Within r2SCAN, CuAgSb₂ (Pm) (remark: doubtful: it includes the strain energy of another functional's geometry) is found to have a ΔH_mix relative to AgSb (Cmcm) and CuSb (Cmcm) of 34.00 meV/atom.
Cu3AgSb4 (Cm) was studied in RPA@r2SCAN (remark: doubtful: it includes the strain energy of another functional's geometry), where its ΔH_mix relative to AgSb (Cmcm) and CuSb (Cmcm) equals 24.33 meV/atom.